Within r2SCAN+rVV10, a free-standing (100) film of 6 cation layers cut from antipolar orthorhombic (Pbca) HfO2 (indexed on a 10.0 × 5.2 × 5.0 Å cell, at +1.5% biaxial strain, bare) (remark: not checked against measurements; it may have no barrier to the lower form; only metastable) is found to have an energy relative to the most stable structure found for this film of 39 meV per cation.